Simulation summary

At the HSE06-D3(BJ)//r²SCAN+rVV10 level, the etch step (*Si)3CH + CF3(g) → (*Si)3C• + CHF3(g) (CF3• taking H) on 4H-SiC(000-1) with a single hydrogen atom chemisorbed on each first-layer C atom (0.98 nm² cell) (remark: this method missed its lab check on barriers; on the hexagonally stacked one of this polytype's two terraces; semilocal DFT tends to lower or remove radicals' barriers) shows a ΔE‡ relative to the adsorbed reactants of 0.20 eV, a transition state energy E<sub>TS</sub> referenced to the free reactants of 0.03 eV, an E<sub>a</sub>,rev (from adsorbed products) of 0.57 eV and an effective barrier (largest energy rise from an earlier to a later state along the pathway, including desorption) of 0.30 eV.

According to DFT-PBEsol, the band of the antisymmetric Hf-Cl stretch of Cl bonded to Hf (one mode per cell) at the reacting site after the step Ga-O-H* + HfCl4 → Ga-O-HfCl3* + HCl (earlier: GaMe3 binds at O-H and loses Me as CH4, then H2O replaces the grafted group's Me with OH, releasing CH4 (twice)) on α-cristobalite SiO<sub>2</sub>(101) surface with 4.9 single silanol groups per nm² (1.6 nm² cell) (remark: not checked against measurements; another conformer than in r2SCAN+rVV10; the product may have lower forms; less sure, as it couples to atoms that were held) has an out-of-plane IR intensity per cell of 6.5 km/mol.

At the ωB97X-D3(BJ) level, the gas-phase abstraction Ir(Me-amd)(CO)2 + OH → Ir(CH3NC(CH2)NCH3)(CO)2 + H2O (Me-amd: N,N'-dimethylacetamidinate) shows a length of the first reactant's carbon–hydrogen bond undergoing reaction of 1.10 angstrom, a Mayer's bond order for the reacting carbon-hydrogen bond in the first-listed reactant of 0.94, a Hirshfeld charge of Ir in the first reactant of 0.06 e and a Hirshfeld partial charge on C at the reaction center of the first reactant of -0.10 e.

At the r²SCAN+rVV10 level, polar orthorhombic (Pca21) ZrO<sub>2</sub> with Ba on 6.25% of the cation sites and compensating vacancies on 3.12% of the O sites ((001) film at -2% biaxial strain, one quasi-random Zr30Ba2O62 cell, uniform polarization reversal with oxygen crossing the cation planes, through Pbcm) (remark: this method missed its lab check; real films switch at far lower fields) shows a forward intrinsic coercive field (maximum-slope estimate from the switching path) of 16.0 MV/cm and an intrinsic switching field from the maximum slope of the energy path, backward of 14.2 MV/cm.